compound; case; theory; bond distance of the new H-N bond in the final state [Å]
clean TiN(100); "reaction Si(nPr)(OMe)3 → C6H15O3Si* + H* (by C-H scission, with the H going to the surface's N; Si(nPr)(OMe)3 = trimethoxy(propyl)silane), in-plane cell area 1.16 nm²"; r2SCAN+rVV10; 1.03